compound  symmetry  functional  average volume per atom [Å³/atom]
ScHS  P-6m2  r2SCAN+D4  12
RuMo₃  Pm-3n  DFT (r2SCAN)  15
VBa₂N₃  Cmce  r2SCAN+rVV10  18
BiMgLi₂  F-43m  DFT (r2SCAN)  22